Computed values

GdAgSe<sub>2</sub> (space group No. 109) by PBEsol+SOC => net magnetization 1.7 μ_B/atom